- Mo4AuC2As in P-6m2: r²SCAN-L density of states within about 0.2 eV of the Fermi level 0.642 states/eV per atom
- tetragonal LaCu₂SiAs in I4mm, #107: r²SCAN+SOC density of states within about 0.2 eV of the Fermi level 0.260 states/eV per atom
- cubic MgPtZnIn in F4̄3m, #216: DFT (PBEsol) density of states within about 0.2 eV of the Fermi level 0.294 states/eV per atom, mean Fermi velocity 10.91 10⁵ m/s, Drude plasma energy (mean over directions) 7.381 eV, resistivity times mean free path, ρλ (mean over directions) 10.02 10⁻¹⁶ Ω m²
- tetragonal ZrNiCuSi₂ in I4̄m2, #119, +2.4% uniaxial strain along [100]: SOGGA density of states within about 0.2 eV of the Fermi level 0.274 states/eV per atom, energy relative to the unstrained cell 4.597 meV/atom, uniaxial stress, positive in tension 4.728 GPa
- orthorhombic CaGeSi in Imma, #74: optB88-vdW density of states within about 0.2 eV of the Fermi level 0.374 states/eV per atom
- trigonal PbGe₅Si₂ in P3m1, #156: r²SCAN-L density of states within about 0.2 eV of the Fermi level 0.120 states/eV per atom
- Co2Si in P-62m, on the lattice of Pd2Si: r²SCAN+rVV10 density of states within about 0.2 eV of the Fermi level 0.323 states/eV per atom, spin polarisation near the Fermi level -33.72 %, largest spin moment on one atom 1.855 μB
- hexagonal La₃CoAl₃Si₂ in P6̄2m, #189: LAK density of states within about 0.2 eV of the Fermi level 0.330 states/eV per atom